| formula | space group | functional | remark | result |
|---|---|---|---|---|
| Al2 As1 B3 N4 | #44 | PET-OMAD-S (machine-learned potential) | without LO-TO splitting | maximum zone-center phonon frequency (no LO-TO splitting) 972 1/cm |
| Cl6 Cs1 Mg1 Sb1 | #149 | DFT (r2SCAN) | - | mass density 2.650 g/cm^3; average nearest-neighbor distance 2.644 angstrom; length of lattice vector a 6.745 angstrom; lattice parameter c 7.821 angstrom; average distance from the Mg site to its 6 nearest neighbors 2.520 angstrom |